DFT results

According to SevenNet-0 (machine-learned potential), Fe at the Co position in CoSi<sub>4</sub> (P3<sub>1</sub>21) (1 out of 6) has a substitution energy of -0.40 eV.
According to mBEEF, In<sub>3</sub>Au<sub>3</sub>Pd<sub>2</sub> (P31m) has a density of states within about 0.4 eV of the Fermi level of 0.231 states/eV per atom.
According to HSE06, an ultrathin sheet of SnTiS<sub>3</sub>Se (remark: doubtful) has an electron affinity of 5.30 eV.
According to HSE06, a neutral Cd vacancy defect (site 3 of 3) in Zn<sub>2</sub>HgCd<sub>3</sub>Te<sub>6</sub> (P3m1) (36-atom supercell) (remark: doubtful) has a calculated widest gap near the Fermi level of 1.037 eV.
At the r2SCAN+rVV10 level, the Pt<sub>2</sub>Co (100) surface (I4/mmm) (thickness t = 6.7 Å) shows a density of states within about 0.2 eV of the Fermi level of 0.707 states/eV per atom, a spin polarisation near the Fermi level of -39.01 % and a largest spin moment on one atom of 2.313 μB.
At the PBEsol level, the Al<sub>2</sub>ZnAu<sub>8</sub> (001) surface (P-1) (thickness t = 6.6 Å) shows a mean distance to the nearest neighbour of 2.557 Å, a distance between the film's outermost nuclei of 4.535 Å and a shortest distance between two atoms of 2.506 Å.
At the r2SCAN-L level, the neutral Pb self-interstitial in Sn<sub>2</sub>PbCs<sub>2</sub>Te<sub>4</sub> (C2/m) (27-atom simulation cell, with respect to the elemental phases) (remark: doubtful: it includes the strain energy of another functional's geometry) shows a formation energy of 1.25 eV.
According to PBEsol, the silver(II) fluoride (101) surface (I4/mcm) (thickness t = 8.6 Å) has a work function of 6.75 eV.
At the optB88-vdW level, the Au<sub>2</sub>Pd<sub>8</sub>Te (110) surface (C2/m) (thickness t = 3.9 Å) shows a work function of 5.22 eV.
At the PBEsol level, the UBaTe<sub>4</sub> (100) surface (C2/m) (thickness t = 12.3 Å) shows a work function of 3.90 eV.
According to LDA, the PtFeTiLi (110) surface (F-43m) (thickness t = 6.2 Å) has a work function of 4.15 eV.
According to HSE06, a neutral Hf vacancy in HfIrRh2 (P4/mmm) (32-atom cell, from the pure elements) (remark: doubtful: it includes the strain energy of another functional's geometry) has a formation energy of 6.99 eV.
At the r2SCAN level, As substituting for Te (next to 4 Hg) in Hg4Zn2Se3Te3 (Pm) (1 in 6) shows a lattice constant a of 7.520 Å, a lattice constant b of 4.332 Å, a lattice constant c of 10.81 Å, a mean distance from the doped site to its 4 nearest neighbours of 2.565 Å and a change in volume per atom of -2.141 %.
According to r2SCAN, S substituting for O in Ni2SiO4 (Fd-3m) (1 in 16) has a net spin moment of the cell of 16 μB and a largest spin moment on one atom of 1.697 μB.
At the r2SCAN level, Pb<sub>2</sub>NaLiBrCl<sub>5</sub> (P1) shows a hole mass (harmonic mean over directions) of 2.180 m_e and an energy of mixing from LiNaPb2Cl6 and LiNaPb2Br6 in the R3 structure of 0.580 meV/atom.
According to r2SCAN, Sn at the vanadium position in V<sub>2</sub>Ti<sub>2</sub>C<sub>3</sub>N (R-3m) (1 out of 8) has a lattice constant a of 3.011 Å, a lattice constant c of 29.36 Å, a mean distance from the doped site to its 6 nearest neighbours of 2.195 Å and a change in volume per atom of 2.912 %.
According to PBEsol, Ag at the Ti position in Pd<sub>3</sub>Ti<sub>2</sub> (C2/m) (1 out of 12) has a density of states within about 0.4 eV of the Fermi level of 0.819 states/eV per atom.
According to MACE-MPA-0 (machine-learned potential), the Zn<sub>5</sub>AuNi<sub>6</sub> (001) surface (P2/m) (thickness t = 18.7 Å) (remark: doubtful: the cell's symmetry or starting geometry may have kept it from a lower structure) has a surface energy of 1.45 J/m².
At the PBEsol level, the (110) surface of Mn3Fe4 (C2/m) (11.4 Å film) (remark: doubtful) shows a surface energy of 3.18 J/m².
At the r2SCAN level, the CuRh<sub>3</sub> (11-20) surface (R-3m) (thickness t = 8.0 Å) shows a surface energy of 2.42 J/m².
According to PBEsol, triclinic Cs4K3RbCd8Sb4As4 (P1, no. 1) has a volume of 31.7 Å³ per atom.
At the PBEsol level, Cd at the Ga position in TlSe-type In<sub>0.5</sub>Ga<sub>0.5</sub>Te (1 out of 8) shows a substitution energy of 0.05 eV.
According to HSE06, Al<sub>2</sub>GaBP<sub>4</sub> (P3m1) has a volume of 18.2 Å³ per atom.
At the PBEsol level, Ca at the Cu position in Cu3Au-type Cu<sub>3</sub>Pt (1 out of 24) shows a density of states within about 0.4 eV of the Fermi level of 0.397 states/eV per atom.
According to SCAN, the neutral Ti self-interstitial in Ti<sub>4</sub>P<sub>3</sub> (I-43d) (28-atom supercell) has a density of states within about 0.4 eV of the Fermi level of 0.612 states/eV per atom.
According to PBEsol, CsAuS2 (P4/mbm) has a volume of 28.6 Å³ per atom.
At the BLYP level, neutral Sc on the Y site in InSc<sub>3</sub>Y<sub>2</sub>N<sub>6</sub> (P2/m) (24-atom simulation cell, with respect to the elemental phases) (remark: doubtful: it includes the strain energy of another functional's geometry) shows a formation energy of -0.77 eV.
According to HISS, the ZnNiRhTa (100) surface (I-4m2) (thickness t = 5.8 Å) has a calculated band gap of 0.00 eV.
At the MACE-MPA-0 (machine-learned potential) level, BiSc<sub>5</sub>Sb<sub>3</sub>Te (Cm) shows a transverse speed of sound in a polycrystal of 2.616 km/s and an elastic Debye temperature of 291.5 K.
According to r2SCAN, Ni<sub>3</sub>Cu<sub>2</sub>Pt<sub>2</sub>Rh (C2/m) has a calculated band gap of 0.00 eV.
According to HSE06, Bi substituting for Sn (10-fold site) in Ti7Sn4 (C2/m) (1 in 12) has a density of states within about 0.4 eV of the Fermi level of 0.675 states/eV per atom.
At the PET-MAD-S 1.6 (machine-learned potential) level, PbCs<sub>2</sub>F<sub>2</sub>Cl<sub>2</sub> (I4/mmm) shows a lowest optical phonon at the zone centre (negative if imaginary) of 39.54 cm⁻¹.